First-principles data

When an In atom (bonded to 5 O at 2.01 to 2.32 Å) in amorphous InGaZnO4 of low density (5.53 g/cm³) (defect-free, quenched sample 4) is calculated with LAK on r²SCAN geometries (remark: such values missed their lab check, which had only other elements; a learned potential made the glass; the sign means little, as η is near 1), the ¹¹⁵In NQCC (C_Q) is 262 MHz.